WMo (R$\bar{3}$m, #166) was studied in TPSS, where its average DOS within approximately ±0.2 eV of the Fermi level equals 0.764 states/eV per atom.

Within r2SCAN meta-GGA, Sc (R$\bar{3}$m, #166) ((0001)-plane biaxial strain: +2%, cell clamped out of plane) is found to have an average DOS within approximately ±0.2 eV of the Fermi level of 1.832 states/eV per atom and an average Fermi velocity of 2.242 10⁵ m/s.

PdNi$_{7}$ (Pmmm, #47) was studied in DFT-LDA, where its average DOS within approximately ±0.2 eV of the Fermi level equals 1.783 states/eV per atom, its spin polarization near the Fermi level equals -78.56 % and its maximum atom-resolved spin moment equals 0.680 μ_B.

NbW$_{2}$ (P$\bar{3}$m1, #164) was studied in rev-vdW-DF2, where its average DOS within approximately ±0.2 eV of the Fermi level equals 0.450 states/eV per atom and its average Fermi velocity equals 8.271 10⁵ m/s.